## Si diffusion step along Si(0)-Si(II)-O at the Si(001)-SiO2 boundary strained by +1.4% (structure B, entry 46, 2.34 Å Si-Si bond, 150° Si-O-Si angle)
PET-MAD (a learned potential) results
defect formation energy relative to the atom in c-Si: 4.40 eV
reaction energy of the hop: -0.858 eV

## Ge hopping along O-Si⁴⁺-O at a Si(110)/SiO2 interface, model A (around 36: Si-O-Si 150° and 139°) at -0.1% strain
PET-MAD (a learned potential) results
defect formation energy relative to the atom in c-Si: 3.33 eV
energy barrier for the hop: 1.00 eV